{"formula": "gaseous OCH3", "case": "name: methoxy radical", "xc": "ωB97X-D3(BJ)", "Hirshfeld charge summed over the atoms of the CH3 moiety [e]": 0.14, "net atomic charge of oxygen in the Hirshfeld scheme [e]": -0.14, "CH3 group Hirshfeld spin population": 0.17, "Hirshfeld spin on O": 0.83}
{"formula": "gaseous 4-MeOC6H4NH2", "case": "name: 4-methoxyaniline", "xc": "ωB97X-D3(BJ)", "Hirshfeld charge summed over the atoms of the CH3 moiety [e]": 0.12}
{"formula": "gaseous EtPO3H2", "case": "name: ethylphosphonic acid", "xc": "ωB97X-D3(BJ)", "Hirshfeld charge summed over the atoms of the CH3 moiety [e]": 0.04, "Hirshfeld charge summed over the atoms of the CH2 moiety [e]": 0.01, "net atomic charge of phosphorus in the Hirshfeld scheme [e]": 0.49, "Hirshfeld charge per OH group [e]": -0.05, "charge from Hirshfeld population analysis on the O atom with no H attached [e]": -0.44}
{"formula": "gaseous SiH3CH2SiH2Me", "case": "name: 1,3-disilabutane", "xc": "ωB97X-D3(BJ)", "Hirshfeld charge summed over the atoms of the CH3 moiety [e]": -0.07, "Hirshfeld charge summed over the atoms of the SiH2 moiety [e]": 0.16, "Hirshfeld charge summed over the atoms of the CH2 moiety [e]": -0.16, "Hirshfeld charge summed over the atoms of the SiH3 moiety [e]": 0.07}
{"formula": "gaseous EtNH2", "case": "name: ethylamine", "xc": "ωB97X-D3(BJ)", "Hirshfeld charge summed over the atoms of the CH3 moiety [e]": -0.01, "Hirshfeld charge summed over the atoms of the CH2 moiety [e]": 0.05, "Hirshfeld charge summed over the atoms of the NH2 moiety [e]": -0.04}